Calculated properties

Crystal; System; Theory; Remark; Average interatomic distance in the bonds that stretch [Å]
alpha-cristobalite SiO2 (101) surface carrying 4.9 × 10¹⁴ single silanols/cm²; "band of the Hf-N stretch of N bonded to two C and Hf (mixed with the torsion of CH3 bonded to C; one mode per cell) at the reacting site after the step O-H* + Hf(NEt2)4 → O-Hf(NEt2)3* + HNEt2, 1.6 nm² cell"; PBEsol; the product may have lower forms; 2.140